Calculated properties

## bismuth(0001) on polar orthorhombic hafnia-type zirconia(110)
r2SCAN+rVV10 with HSE06 band edges results
electron barrier: 2.42 eV

## Fm-3m silver(110) on an Ia-3 indium oxide (110) substrate
r2SCAN+rVV10 with HSE06 band edges results
remark: this method failed a lab check: a barrier's change between two metals on one substrate
electron barrier: -0.00415 eV
hole barrier: 2.61 eV
observed: Ag on In2O3: Schottky barrier for electrons 0.22 eV (single crystal, melt-grown, cleaved in ultrahigh vacuum)

## nickel(001) on anatase-type titanium dioxide (101)
r2SCAN+rVV10 with HSE06 band edges results
electron barrier: 0.219 eV
observed: Ni on TiO2 (rutile): Schottky barrier for electrons 1.1 eV (film, 298 K, effective barrier, thermally grown oxide on Ti, current-voltage)

## hafnium contact to zinc sulfide (001)
r2SCAN with HSE06 band edges results
remark: this method failed a lab check: a barrier's change between two contacts on one III–V crystal; this method failed a lab check: a barrier's change between two nitrides or other such compounds on Si or Ge
electron barrier: 1.15 eV
hole barrier: 2.21 eV

## Fm-3m lead(111) on a P4₂/ncm gold(I) iodide (001) substrate
r2SCAN+rVV10 with HSE06 band edges results
remark: this method failed a lab check: a barrier's change between two metals on one substrate
electron barrier: 0.835 eV
hole barrier: 1.27 eV

## Pm-3m Ti3AlN(111) on Pmc21 ScAlN2(100) [wurtzite (11-20)]
r2SCAN+rVV10 with HSE06 band edges results
remark: this method failed a lab check: a barrier's change between two metals on one substrate
electron barrier: 1.25 eV
hole barrier: 2.96 eV

## Pm-3n niobium-germanium(110) on an Ima2 Ca₂Ga₂O₅(010) substrate
r2SCAN+rVV10 with HSE06 band edges results
remark: this method failed a lab check: a barrier's change between two metals on one substrate
electron barrier: 1.09 eV
hole barrier: 2.92 eV

## Im-3m W(110) on C2/c LaNbO4(010)
r2SCAN+rVV10 with HSE06 band edges results
remark: this method failed a lab check: a barrier's change between two metals on one substrate
electron barrier: 0.678 eV
hole barrier: 4.58 eV

## Cmcm ZrSi2(010) on P-3m1 ZrSe2(0001)
r2SCAN+rVV10 with HSE06 band edges results
remark: this method failed a lab check: a barrier's change between two metals on one substrate
electron barrier: 0.122 eV
hole barrier: 0.724 eV

## iridium(111) on hafnium silicate (100)
r2SCAN+rVV10 with HSE06 band edges results
electron barrier: 3.14 eV

## P6₃/mmc Ta₂AlC(0001) on an Ima2 dicalcium aluminate (110) substrate
r2SCAN+rVV10 with HSE06 band edges results
remark: this method failed a lab check: a barrier's change between two metals on one substrate
electron barrier: 3.68 eV
hole barrier: 1.61 eV

## Im-3m Ta(100) on Cmcm MgTi2O5(001)
r2SCAN+rVV10 with HSE06 band edges results
remark: this method failed a lab check: a barrier's change between two metals on one substrate
electron barrier: 0.491 eV
hole barrier: 3.96 eV

## Tb on AlAs(001)
r2SCAN with HSE06 band edges results
remark: this method failed a lab check: a barrier's change between two contacts on one III–V crystal; this method failed a lab check: a barrier's change between two nitrides or other such compounds on Si or Ge; 4f levels left out
electron barrier: 0.516 eV
hole barrier: 1.48 eV

## P6₃/mmc carbon(0001) on a Pm-3m K₃OI(100) substrate
r2SCAN+rVV10 with HSE06 band edges results
remark: this method failed a lab check: a barrier's change between two metals on one substrate
electron barrier: 1.65 eV
hole barrier: 0.703 eV

## Pm-3m yttrium hexaboride (110) on an Amm2 barium titanate (010) substrate
r2SCAN+rVV10 with HSE06 band edges results
remark: this method failed a lab check: a barrier's change between two metals on one substrate
electron barrier: 0.312 eV
hole barrier: 3.20 eV

## nickel(111) on β-gallia-type alumina(100)
r2SCAN+rVV10 with HSE06 band edges results
electron barrier: 2.67 eV
observed: Ni on Al2O3 (amorphous): Schottky barrier for electrons 2.9 eV (film, ALD oxide, Ni/Al2O3/Ni diodes, Fowler-Nordheim tunnelling)

## P6₃/mmc magnesium(0001) on an I4/mmm Ba₂HfS₄(001) substrate
r2SCAN+rVV10 with HSE06 band edges results
remark: this method failed a lab check: a barrier's change between two metals on one substrate
electron barrier: -0.398 eV
hole barrier: 2.02 eV

## scandium monosilicide contact to Cd₂SeTe(001)
r2SCAN with HSE06 band edges results
remark: this method failed a lab check: a barrier's change between two contacts on one III–V crystal; this method failed a lab check: a barrier's change between two nitrides or other such compounds on Si or Ge
electron barrier: -0.201 eV
hole barrier: 1.30 eV

## ML tungsten disulfide/molybdenum(100)
r2SCAN+rVV10 with HSE06 band edges results
remark: this method failed a lab check: a barrier's change between two contacts, against spectra
electron barrier: 0.700 eV
hole barrier: 1.37 eV

## P6/mmm hafnium diboride (10-11) on a Pm-3m strontium titanate (110) substrate
r2SCAN+rVV10 with HSE06 band edges results
remark: this method failed a lab check: a barrier's change between two metals on one substrate
electron barrier: 0.0971 eV
hole barrier: 3.24 eV

## P6/mmm yttrium disilicide (11-20) on a P6₃mc lead iodide (0001) [4H polytype] substrate
r2SCAN+rVV10 with HSE06 band edges results
remark: this method failed a lab check: a barrier's change between two metals on one substrate
electron barrier: -0.522 eV
hole barrier: 2.72 eV

## Ru(0001) on Ti-ended PbTiO3(100) (tetragonal perovskite structure)
r2SCAN+rVV10 with HSE06 band edges results
electron barrier: 0.840 eV

## Fm-3m aluminum(111) on an I4₁/amd BaCu₂O₂(100) substrate
r2SCAN+rVV10 with HSE06 band edges results
remark: this method failed a lab check: a barrier's change between two metals on one substrate
electron barrier: 1.40 eV
hole barrier: 1.19 eV

## Tm₀.₉Ti₀.₁O₁.₅₅ gate dielectric on gallium nitride
r2SCAN with hybrid band edges results
remark: a learned potential made the glass; this method failed a lab check: barrier for electrons; 4f levels left out
electron barrier: 1.36 eV